DFT results

formula  space group  system  experiment  functional  remark  result
CuBaP  P6₃/mmc  (112̄0)-oriented surface, 4.1 Å thick layer  -  LDA  -  E_vac − E_VBM 3.01 eV
hexagonal GaTe  -  sheet, 1 layer thick  GaTe (C2/m): ionisation energy = 4.95 eV  LDA  -  E_vac − E_VBM 5.53 eV
SnPb₄Se₅  R3̄m  (112̄0)-oriented surface, 8.7 Å thick layer  -  PET-MAD-S 1.6 (machine-learned potential)  -  surface energy per unit area 0.26 J m-2
NiAs-type PdSb  -  (112̄0)-oriented surface, 4.1 Å thick layer  -  SevenNet-0 (machine-learned potential)  -  surface energy per unit area 0.52 J m-2
ScSbSeTe₂  R3m  -  -  rVV10  -  lowest Γ-point phonon frequency excluding acoustic modes (imaginary reported as negative) 46.78 cm-1
Si₅C  Imm2  (100)-oriented surface, 5.3 Å thick layer  -  GGA-PBEsol  -  average nearest-neighbor distance 2.026 Å; vertical distance between the film's topmost and bottommost nuclei 4.267 Å; shortest interatomic distance 1.803 Å
rock-salt PbSe  Fm-3m  (110) surface, 13.1 Å film  -  LAK  doubtful: it includes the strain energy of another functional's geometry  surface energy per unit area 0.26 J m-2
VYO₄  I4₁/amd  -  band gap = 3.5 eV  BLYP+U  -  calculated maximum bandgap in the neighbourhood of the Fermi energy 3.192 eV; calculated gap between the highest occupied and lowest unoccupied levels 3.192 eV
Zn₃Hg₃Te₅Se  P31m  -  -  PBE0  -  calculated energy band gap 1.30 eV
Sn₆As₃I₂Cl  C2/m  neutral I on the As site (site 2 of 2), 36-atom simulation cell  -  r²SCAN  -  D(E) averaged from about 0.4 eV below to about 0.4 eV above EF 0.193 states/eV per atom
TiSiC₂  P3m1  substitutional N impurity at the C site (site 6 of 6), substitution level 1/18  -  GGA-PBEsol  -  energy of substitution -2.74 eV
Rh₃Pt₅  I4/mmm  -  -  revPBE  doubtful: the average over energy may be far from the value at the Fermi level itself, and can even change the other way  D(E) averaged from about 0.4 eV below to about 0.4 eV above EF 1.570 states/eV per atom
LiZn3  P63/mmc  (0001) surface, 8.7 Å film  -  GGA-PBE  -  D(E) averaged from about 0.2 eV below to about 0.2 eV above EF 0.319 states/eV per atom
ordered Zn₀.₂₅Cd₀.₇₅Te  P4̄3m  neutral Cd on the Zn site, pure-element reservoirs, 32-atom supercell  -  LDA  -  defect formation energy 0.03 eV
NbSe₂  -  neutral Nb monovacancy in a sheet, supercell size: 36 atoms, chemical potential limit: Nb-rich  -  GGA-PBE  doubtful: it includes the strain energy of another functional's geometry  defect formation energy 4.69 eV
defect chalcopyrite In₂ZnTe₄  -  -  -  WC  -  average volume per atom 32.4 Å3/atom
NiPtSi₂  Pmc2₁  (010)-oriented surface, 5.9 Å thick layer  -  LDA  -  work function 4.92 eV
Bi₅SbTe₉  Cm  -  -  PBE+D3(BJ)  -  mean interlayer spacing ⟨d⟩ 10.08 Å
wurtzite MgTe  P63mc  P substituting for Te, under -0.75% of biaxial strain in the (0001) plane, 5.56% P  -  GGA-PBE  doubtful  total spin moment ms of the cell 0.232 Bohr magnetons; maximum site-projected spin moment 0.038 Bohr magnetons
Mo₂WTa  Fm3̄m  -  -  GGA-PBE  without LO-TO splitting  highest optical phonon frequency at Γ 229 cm-1
PdBiSb  P-1  (001) surface, 19.0 Å film  -  AM05  -  D(E) averaged from about 0.2 eV below to about 0.2 eV above EF 0.518 states/eV per atom
Al₃NPAs  P3m1  (112̄0)-oriented surface, 7.3 Å thick layer  -  WC  doubtful: it includes the strain energy of another functional's geometry  surface energy per unit area 0.50 J m-2
MgAgPt  Imma  -  -  LDA  -  calculated energy band gap 0.00 eV
NiRuSi₂  Pmn2₁  -  -  r²SCAN  doubtful: the gap is so narrow that the bands may be crossed or inverted  calculated min. direct gap 0.083 eV